Calculated properties

[r2SCAN+rVV10] freestanding Hf0.5Zr0.5O2 membrane with (010) faces and 6 cation layers, derived from the monoclinic P21/c polymorph, Hf and Zr in alternate planes, in-plane lattice relaxed, with areas as cut, bare (remark: not checked against measurements): mean cation–O bond length for 2-coordinate O on the lower-vacuum-level side = 1.98 angstrom, average Bader charge of 2-fold cation-coordinated oxygen at the lower-vacuum-level surface = -1.24 e, mean cation–O bond length for 4-coordinate O on the lower-vacuum-level side = 2.22 angstrom, average Bader charge of 4-fold cation-coordinated oxygen at the lower-vacuum-level surface = -1.37 e
[r2SCAN+rVV10] freestanding ZrO2 membrane with (011) faces and 16 cation layers, derived from the monoclinic P21/c polymorph, bare (remark: not checked against measurements): mean surface M–(μ_2-O) bond distance = 1.98 angstrom, mean net Bader charge of surface O coordinated to 2 metal atoms = -1.22 e, mean surface M–(μ_3-O) bond distance = 2.14 angstrom, mean net Bader charge of surface O coordinated to 3 metal atoms = -1.33 e
[r2SCAN+rVV10] freestanding HfO2 membrane with (111) faces and 5 cation layers, derived from the monoclinic P21/c polymorph, with 1 H2O taken up on each face per 49 Å² cell (remark: not checked against measurements): mean surface M–(μ_2-O) bond distance = 2.01 angstrom, mean net Bader charge of surface O coordinated to 2 metal atoms = -1.28 e, mean surface M–(μ_3-O) bond distance = 2.13 angstrom, mean net Bader charge of surface O coordinated to 3 metal atoms = -1.32 e, mean surface M–(μ_4-O) bond distance = 2.20 angstrom, mean net Bader charge of surface O coordinated to 4 metal atoms = -1.34 e